Simulation summary

## In₀.₅Ga₀.₅P/AlAs₀.₈₇₅P₀.₁₂₅ heterojunction (substrate: In₀.₆₈₇₅Al₀.₃₁₂₅P(001))
HSE06 with spin–orbit coupling results
conduction band offset (AlAs₀.₈₇₅P₀.₁₂₅ relative to In₀.₅Ga₀.₅P): -0.061 eV
valence band offset (In₀.₅Ga₀.₅P relative to AlAs₀.₈₇₅P₀.₁₂₅): 0.139 eV
calculated bandgap of In₀.₅Ga₀.₅P: 1.722 eV
calculated bandgap of AlAs₀.₈₇₅P₀.₁₂₅: 1.799 eV

## R3̄m TlBiTe₂(101̄4) grown on P4₂/mnm SnO₂(100)
r2SCAN+rVV10 with HSE06 band edges results
conduction band offset (TlBiTe₂ relative to SnO₂): 0.08 eV

## TaNi₂/diamond(001) interface
r2SCAN results
interfacial energy: 3.87 J/m2

## Fm3̄m BaSe(100)/Fm3̄m PbSe(100)
r2SCAN+rVV10 results
ideal work of separation: 0.49 J/m2
d_min (film–substrate): 3.24 Å
interfacial dipole: -0.79 eV

## TiSi₂/Si(001) interface, with Pt segregated at the interface
r2SCAN with HSE06 band edges results
remark: this method failed its lab check
Schottky barrier to the conduction band: 0.63 eV
Schottky barrier to the valence band: 0.49 eV

## P3̄m1 CaMg₂Sb₂(0001) grown on P2₁/c La₂SiO₅(010)
r2SCAN+rVV10 with HSE06 band edges results
valence band offset (CaMg₂Sb₂ relative to La₂SiO₅): 4.12 eV
conduction band offset (CaMg₂Sb₂ relative to La₂SiO₅): -0.94 eV

## film of Sb(0001) on Si-terminated Mo₃Si(110)
r2SCAN+rVV10 results
ideal work of separation: 1.24 J/m2
work of adhesion Wad (at most 2γ_metal): 0.60 J/m2
contact angle θ: 0 deg
interfacial spacing d: 2.08 Å

## Zr₅Si₃/AlGaSb₂(001) interface
r2SCAN with HSE06 band edges results
remark: this method failed a lab check: a barrier's change between two contacts on one III–V crystal; this method failed a lab check: a barrier's change between two nitrides or other such compounds on Si or Ge
Schottky barrier to the conduction band: 0.52 eV
Schottky barrier to the valence band: 0.33 eV

## P63mc MgTe(10-10) on P-3m1 SrMg2N2(10-11)
r2SCAN+rVV10 with HSE06 band edges results
valence band offset (MgTe relative to SrMg₂N₂): -1.01 eV
conduction band offset (MgTe relative to SrMg₂N₂): -0.84 eV

## GaN channel with an a-Ca₂Y₂O₅ dielectric
r2SCAN with hybrid band edges results
remark: a learned potential made the glass
valence band offset (GaN relative to Ca₂Y₂O₅): 0.652 eV

## 4H-SiC channel with an a-La₀.₈Dy₀.₂O₁.₅ dielectric
dielectric-dependent PBE0 results
remark: a learned potential made the glass; 4f levels left out
calculated insulator bandgap Eg: 4.989 eV

## V₃Pt/F-terminated diamond(110) interface
r2SCAN results
interfacial energy: -2.03 J/m2

## WIr/SiGe(110) interface
r2SCAN with HSE06 band edges results
remark: this method failed its lab check
Schottky barrier to the conduction band: 0.71 eV
Schottky barrier to the valence band: 0.32 eV

## Pm3̄m YPt₃(110)/P2₁/m In₆S₇(100)
r2SCAN+rVV10 results
d_min (film–substrate): 2.28 Å
interfacial dipole: 0.07 eV

## V/ZnTe(110) interface
r2SCAN results
interfacial energy: 0.97 J/m2

## TiB₂/diamond(110) interface
r2SCAN results
interfacial energy: 3.90 J/m2